Calculations on a surface Al atom (bonded to 4 O; 3.0 Å below the adsorbate-free surface's top heavy atom) beside reacted Hf(NEtMe)4 (turned into C12H33HfN4 (with H from the slab, on O)) on a-Al₂O₃ (7.2 OH/nm²) (coverage 0.45 per nm²) with r2SCAN ΔSCF on r2SCAN+rVV10 geometries (remark: its lab check passed, but had no case like this; one small patch, and a learned potential made the glass; the surface is metastable, as it has a lower form; other products may be lower) yield a ΔE_B(Al 2p3/2) relative to the substrate line of 0.10 eV, an Al 2p3/2 core-level shift excluding final-state screening, relative to the same line of the substrate of -0.01 eV and a final-state component of the Al 2p3/2 CLS (referenced to the substrate line) of 0.11 eV. With r2SCAN ΔSCF on r2SCAN+rVV10 geometries, we obtain for an Al atom (in AlCl2; bonded to 2 Cl, and to 2 N of the surface) of the adsorbed product of the step N-H* + AlCl3 → N-AlCl2* + HCl on (101̄0) surface of AlN with one NH₂ group bound to each outermost aluminum atom and one hydrogen atom to each outermost nitrogen atom (coverage 1.08 per nm²) (remark: its lab check passed, but had no case like this; the product may have lower forms) a ΔE_B(Al 2p3/2) relative to the substrate line of 1.43 eV, an Al 2p3/2 core-level shift excluding final-state screening, relative to the same line of the substrate of 1.10 eV and a final-state component of the Al 2p3/2 CLS (referenced to the substrate line) of 0.33 eV. With r2SCAN ΔSCF on r2SCAN+rVV10 geometries, we obtain for a surface Al atom (bonded to 6 Ni and 3 Al, and to O of the adsorbate; 0.2 Å above the adsorbate-free surface's top heavy atom) beside intact adsorbed N2O on bare NiAl(110) (coverage 1.08 per nm²) (remark: its lab check passed, but had no case like this; at best metastable, as a reacted form is lower) a ΔE_B(Al 2p3/2) relative to the substrate line of 0.24 eV, an Al 2p3/2 core-level shift excluding final-state screening, relative to the same line of the substrate of 0.24 eV and a final-state component of the Al 2p3/2 CLS (referenced to the substrate line) of 0.00 eV. Calculations on a surface Al atom (bonded to 6 Ru and 3 Al, and to F of the adsorbate; level with the adsorbate-free surface's top heavy atom) beside reacted MoF6 (split into F5Mo (on Al and Ru) and F (on Al and Ru)) on bare RuAl(110) (coverage 1.00 per nm²) with PBEsol ΔSCF on r2SCAN+rVV10 geometries (remark: its lab check passed, but had no case like this; other products may be lower) yield a ΔE_B(Al 2p3/2) relative to the substrate line of 0.63 eV. Calculations on an Al atom (in C2H11AlHfN3; bonded to 2 N and 2 C) of the adsorbed product of the step Hf-N-H* + AlMe3 → Hf-N-AlMe2* + CH4 (earlier: HfCl4 binds at N-H and loses Cl as HCl, then NH3 replaces the grafted group's Cl with NH2, releasing HCl (three times)) on β-Si₃N₄(0001) termination carrying 6.0 NH₂ + 6.0 NH per nm² (coverage 0.67 per nm²) with PBEsol ΔSCF on r2SCAN+rVV10 geometries (remark: not checked against measurements; the product may have lower forms) yield a ΔBE(Al 2p3/2) vs. Al bonded to 3 C in AlMe3(g) of -3.53 eV. With PBEsol ΔSCF on r2SCAN+rVV10 geometries, we obtain for an Al atom (bonded to 2 C and Cl, and to O of the surface) of intact adsorbed AlMe2Cl on α-cristobalite SiO2(101) with 4.9 single silanols per nm² (coverage 0.61 per nm²) (remark: not checked against measurements) an Al 2p3/2 BE shift from the vapor-phase Me2AlCl value for Al with bonds to 2 C and Cl of -1.25 eV.